Simulation summary

[HSE06] diamond cubic Si (Fd-3m), C on Si's site next to Zn on Si's site, charge 0, spin 1, about C3v symmetry, nucleus: Si with 4 Si at 2.36 Å, 5.95 Å from the atom with the most spin, mean of 6 alike (remark: the isotropic part lacks core polarization): ²⁹Si A-tensor principal component of least magnitude = -1.06 MHz, median-magnitude eigenvalue of A(²⁹Si) = -1.22 MHz, largest-magnitude principal value of the ²⁹Si hyperfine tensor = -4.52 MHz
[HSE06] 4H-SiC (P63mc), interstitial Ni, 4H polytype, charge +2, spin 1, about C3v symmetry, nucleus: Si with 4 C at 1.85 to 1.94 Å and 1 Ni at 2.56 Å, 2.56 Å from the atom with the most spin, mean of 3 alike (remark: the isotropic part lacks core polarization): ²⁹Si A-tensor principal component of least magnitude = -2.56 MHz, median-magnitude eigenvalue of A(²⁹Si) = -2.94 MHz, largest-magnitude principal value of the ²⁹Si hyperfine tensor = -5.64 MHz